crystal  symmetry  case  method  remark  result
hydroxylated wurtzite ZnO(0001), with 5.6 bridging OH per nm²  -  ordered monolayer of the aminosilane C12H29NSi (O-H* + R-SiMe2(NMe2) → O-SiMe2R* + HNMe2, R = octyl), 2.22 molecules/nm², 2 per cell  BEEF-vdW on rev-vdW-DF2 geometries  this kind of calculation missed its lab check; the polar slab has an unscreened field; such changes were mostly too negative  coating-induced vacuum level shift without band bending 0.68 eV
tin adatom on osmium (0001)  -  -  PBEsol  the same calculation in r2SCAN+rVV10 missed its lab check on metal adatoms  E<sub>ad</sub>, free-atom reference (negative for exothermic adsorption) -4.848 eV
clean (0001) face of α-Al<sub>2</sub>O<sub>3</sub>  -  one impact of a neutral 25 eV Ar atom, incident along the normal, on a line that passes 0.74 Å from O 0.1 Å below the top and 1.36 Å from Al at the top, slab at 0 K, depths below the host's highest atom, negative above it  r2SCAN molecular dynamics  one trajectory, not a mean  projectile–nearest-atom separation at 1.2 fs 3.83 Å; projectile–nearest-atom separation at 7.1 fs 3.19 Å; projectile–nearest-atom separation at 13 fs 2.57 Å; projectile–nearest-atom separation at 18.9 fs 2.01 Å; projectile–nearest-atom separation at 26.5 fs 1.71 Å; projectile–nearest-atom separation at 43.7 fs 2.00 Å
reaction (Cp)* → cyclo[CCHCHCHCH]* + H* on Si-terminated HfSi(210) (axes b < c < a)  -  -  rev-vdW-DF2  not checked against measurements  Δ<sub>r</sub>E for separately adsorbed species 0.02 eV
exchange reaction Ti(CH<sub>3</sub>)Cl<sub>3</sub>(g) + SiCl<sub>4</sub>(g) → TiCl<sub>4</sub>(g) + SiCl<sub>3</sub>CH<sub>3</sub>(g)  -  -  ωB97X-D3(BJ)  -  Ti-Cl bond length in the first product (bond formed by the reaction) 2.16 Å; Mayer bond order of the new Ti-Cl bond in the first product 1.20; Hirshfeld atomic charge of titanium in product 1 0.42 e; new Si–C bond length in the second product 1.84 Å; MBO(Si–C) for the new bond in the second product 1.18; Hirshfeld charge of the silicon atom in the second product 0.36 e
MeOH adsorbed on GaN(0001), with three Cl for every four top Ga atoms  -  coverage 0.95 per nm², intact  HSE06-D3//r2SCAN+rVV10  not checked against measurements; the slab has an unscreened polarization field; at best metastable, as a reacted form is lower in r2SCAN+rVV10  energy of adsorption, negative when adsorption is favorable -0.61 eV
adsorbate-free β-Si<sub>3</sub>N<sub>4</sub>(0001)  -  N atom (in C11H22HfN3; bonded to 2 C and Hf) of reacted HfCp(NMe2)3 (split into C11H22HfN3 (on N and Si) and H (on N)), at a coverage of 0.67/nm²  r2SCAN ΔSCF on r2SCAN+rVV10 geometries  not checked against measurements; the surface is metastable, as it has a lower form; other products may be lower  N 1s core-level shift (CLS) vs. N bonded to 2 C and Hf in gas-phase CpHf(NMe2)3, averaged over 3 such atoms 1.04 eV; initial state contribution to the N 1s XPS shift relative to N bonded to 2 C and Hf in HfCp(NMe2)3 vapour, mean of 3 such atoms 2.09 eV; final-state (screening) part of the N 1s shift relative to N bonded to 2 C and Hf in gaseous HfCp(NMe2)3, a mean over 3 such atoms -1.05 eV
bromellite (BeO)  -  Li<sub>Be</sub>, charge -1, atom: O with 3 Be at 1.58 Å and 1 Li at 1.81 Å, 1.8 Å from the defect  r2SCAN  -  net Bader charge on O in the ground state -1.69 e; defect-induced change in the Bader charge on oxygen 0.03 e
Ta2C  P-3m1  Be migration by the vacancy mechanism, on Ta's site, paired with a vacancy of Ta  optB86b-vdW on r2SCAN geometries  not checked against measurements; activation energies built on it missed their lab check  migration energy in the (001) plane 3.21 eV; upper limit on the migration energy for diffusion in all three dimensions 4.95 eV; E<sub>saddle</sub>,max (solute hops) − E<sub>min</sub> (solute–vacancy pair) 1.37 eV
ZrSiO4  I41/amd  vacancy of O next to interstitial H, charge 0, spin 1/2, about Cs symmetry, nucleus: Zr with 7 O at 2.14 to 2.29 Å, with the most spin  HSE06  hardly checked against measurements for such a metal; this charge is never the stable one; the orbital term is left out, and may be large; the isotropic part lacks core polarization  b(⁹¹Zr) (axial hf coupling, A∥ = a + 2b) -16.2 MHz
MgCl<sub>2</sub>-on-GaS bilayer (parallel, AbbA BcA → AbbA CaB sliding)  -  stacking listed bottom to top, anions in uppercase, layers strained to a common in-plane lattice constant  r2SCAN+rVV10  not checked against measurements; the shear stress is rough  peak interlayer shear stress (out of AbbA BcA stacking) 234 MPa
rutile (TiO<sub>2</sub>)  -  Zn<sub>Ti</sub>, spin magnetic moments of 1 and 0 μB in charge states -1 and -2, respectively  DD-r2SCAN  one charge is never the lowest (negative U); depends on the cell's size; from an extrapolated curve; such values missed their lab check  E<sub>rel</sub> (q = -1, from the q = -2 geometry) 1.25 eV; HR factor, q = -1, starting at the q = -2 geometry 34
α-cristobalite SiO2(101) with 4.9 NH2 per nm²  -  surface N atom (bonded to H and Si, and to Al of the adsorbate; level with the adsorbate-free surface's top heavy atom) beside the adsorbed product of the step N-H* + AlCl3 → N-AlCl2* + HCl, coverage 0.61 per nm²  HSE06 ΔSCF on r2SCAN+rVV10 geometries  its lab check passed, but had no case like this; one of several forms of this termination; the surface is metastable, as it has a lower form; the product may have lower forms  N 1s binding energy (referenced to the vacuum level of the adsorbate-free surface, calibrated to one measured line) 401.93 eV
gas-phase dissociative electron attachment e⁻ + AsCl2(OtBu) → AsCl2⁻ + OtBu  -  -  CCSD(T)//ωB97X-D3(BJ)  not checked against measurements; a ground state's spin is unsure  thermochemical threshold E<sub>th</sub>(0 K) 1.46 eV
clean (100) surface of MgO  -  Cl atom (bonded to Ta) of intact adsorbed TaCl5, at a coverage of 0.71/nm²  r2SCAN on r2SCAN+rVV10 geometries  a bond of the surface opens  net Bader charge of the chlorine atom in the ground state -0.56 e; Bader charge of Cl with the core hole (hole charge included) 0.09 e; gain in QTAIM electron population of the adsorbate due to the core hole (exaggerates the charge transfer) 0.26
BN  F-43m  S on N's site next to a vacancy of B, charge -2, atom: B with 3 N at 1.55 to 1.56 Å and 1 S at 1.79 Å, 1.8 Å from the defect  r2SCAN ΔSCF  such values missed their lab check, which had only other elements  binding-energy shift of the B 1s photoemission peak from its position in the defect-free material -1.84 eV; initial-state component of the boron 1s XPS chemical shift, referenced to the defect-free host -1.54 eV; final-state contribution to the B 1s core-level shift relative to the perfect crystal -0.30 eV
adsorbate-free Au(111)  -  reaction H2 → H* + H* (dissociative adsorption), lateral cell area of 1.16 nm²  r2SCAN+rVV10  -  ΔE<sub>ZPE</sub> of the intrinsic activation barrier (adsorbed state → TS) -0.05 eV; change in the transition-state energy on including ZPE, versus separated reactants -0.02 eV; ΔZPE_ads before reaction 0.03 eV; change in the product's energy relative to the separated reactants on including ZPE -0.01 eV
short-circuited W(110)/Pca2_1-Hf<sub>0.5</sub>Zr<sub>0.5</sub>O<sub>2</sub>(001)/W(110) heterostructure  -  8 cation planes thick, ordered alloy, bcc W strained to fit the film, abrupt single-domain model, polarization counted from cubic fluorite, with Sr in place of all the outermost cations and 1 O removed for each outermost cation at its top interface, polarized toward the top interface  RPBE on r2SCAN+rVV10 geometries  not checked against measurements; the film became distorted at an interface  ΔΦ<sub>Bn</sub> (top interface, vs. stoichiometric interface) 0.58 eV
(CH3)2NH adsorbed on the clean Ag(111) surface  -  coverage 0.87 × 10¹⁴ cm⁻², molecular state  r2SCAN+rVV10  -  shortest interfacial N-Ag bond, adsorbate N to substrate Ag 2.41 Å; largest change in d(C–N) from the free to the adsorbed molecule 0.013 Å
second intermediate in the aqueous oxidation of the Si-H bond of SiH(GeH3)(OH)-H (a cluster model of SiGe) by peracetic acid  -  3 further explicit waters, etchant at 1 mol/L, multistep oxidation; at this point: adduct  B3LYP-D4/C-PCM  -  Si–H distance to the leaving group 1.478 Å
a-GaZnO (Ga:Zn = 2:1)  -  O atom (bonded to 2 Ga and 2 Zn at 1.90 to 2.14 Å), pristine, quenched model 6  HSE06 on r2SCAN geometries  such values missed their lab check; a learned potential made the glass  ¹⁷O quadrupole coupling constant (C_Q) -2.49 MHz
Ge-H cleavage, GeH<sub>2</sub>(SiH<sub>3</sub>)-H cluster for SiGe, HF with H<sub>3</sub>O⁺, aqueous  -  3 extra explicit H2O, [preassociated etchant] = 1 M, direct route, no adduct  ωB97M-V/SMD//B3LYP-D4  this method missed its lab check  electronic energy of the reactant complex relative to the isolated reactants -18.6 kJ mol⁻¹; electronic energy of the transition state in which Ge-F forms, Ge-H breaks and 3 H are transferred, measured from the separated reactants 88.4 kJ mol⁻¹; electronic energy of the product complex relative to the isolated reactants -22.5 kJ mol⁻¹
4H-SiC  -  F<sub>C</sub>–Mg<sub>Si</sub>, 4H polytype, charge 0, spin 1/2, on the hexagonal site of C and the quasi-cubic site of Si, about C1 symmetry, nucleus: Mg with 1 F at 2.06 Å and 3 C at 2.06 to 2.07 Å, part of the defect, 3.26 Å from the atom with the most spin  HSE06  this charge is never the stable one; the isotropic part lacks core polarization  ²⁵Mg principal hyperfine coupling constant of smallest magnitude -0.42 MHz; ²⁵Mg principal hyperfine coupling constant of intermediate magnitude -0.60 MHz; principal value of A(²⁵Mg) with the greatest magnitude -2.28 MHz
baddeleyite (ZrO<sub>2</sub>)  -  Al<sub>Zr</sub>–Ge<sub>Zr</sub>, charge 0, spin 1/2, about C1 symmetry, nucleus: O with 1 Ge at 1.80 Å and 2 Zr at 2.26 to 2.32 Å, 2.45 Å from the atom with the most spin  HSE06  a lower, rearranged state exists  oxygen-17 hyperfine interaction tensor eigenvalue closest to zero -7.90 MHz; oxygen-17 hyperfine interaction tensor eigenvalue with the middle absolute value -8.49 MHz; largest-magnitude principal value of the ¹⁷O hyperfine tensor -67.3 MHz; core contribution to the ¹⁷O Fermi contact term 16.3 MHz